formula  symmetry  system  functional  remark  result
TaCo2Al  Fm-3m  -1.5% biaxial strain in the (001) plane  EAM (force field)  -  frequency of the lowest Γ-point optical mode (negative values denote imaginary frequencies) 177.5 cm⁻¹
BaMgSiSn2  I-4m2, No. 119  in the unit cell of BaMgGaSn2  HSE  -  frequency of the lowest Γ-point optical mode (negative values denote imaginary frequencies) 48.49 cm⁻¹
CaLaNiCu  Amm2  -1.5% uniaxial strain along [001]  r²SCAN  -  frequency of the lowest Γ-point optical mode (negative values denote imaginary frequencies) 79.27 cm⁻¹
FeGaO3  P63/mmc  -  GGA-PBEsol  not the ground state  frequency of the lowest Γ-point optical mode (negative values denote imaginary frequencies) 77.99 cm⁻¹
ordered KNa0.5Li0.5ZnO2  Cm, No. 8  in the unit cell of Rb2NaLiZn2O4  r²SCAN  -  frequency of the lowest Γ-point optical mode (negative values denote imaginary frequencies) 58.85 cm⁻¹; average high-frequency dielectric constant 3.186; orientationally averaged refractive index in the long-wavelength limit 1.785
LaPd2Sr  P4/mmm, No. 123  -  GAM  -  frequency of the lowest Γ-point optical mode (negative values denote imaginary frequencies) 60.53 cm⁻¹
hcp gold  P63/mmc, No. 194  +1% [11-20] uniaxial strain  HSE  doubtful: the k-mesh, or the interpolation on it, may be too coarse  frequency of the lowest Γ-point optical mode (negative values denote imaginary frequencies) 41.46 cm⁻¹
GeSbTa  P4/nmm, No. 129  -  HSE  -  frequency of the lowest Γ-point optical mode (negative values denote imaginary frequencies) 75.18 cm⁻¹
AlN5Sc2Y2  R3m, No. 160  -2% [1-100] uniaxial strain  r²SCAN  -  frequency of the lowest Γ-point optical mode (negative values denote imaginary frequencies) 102.7 cm⁻¹
HfMoPt4  Pmmm  -  r²SCAN  -  frequency of the lowest Γ-point optical mode (negative values denote imaginary frequencies) 73.16 cm⁻¹
InLi2O4Rh  P2/m, No. 10  -  SevenNet-0 (machine-learned potential)  -  frequency of the lowest Γ-point optical mode (negative values denote imaginary frequencies) 83.19 cm⁻¹
Pb3S2Se4Sn3  C2, No. 5  -1% isotropic strain within the (010) plane  r²SCAN  -  frequency of the lowest Γ-point optical mode (negative values denote imaginary frequencies) 14.82 cm⁻¹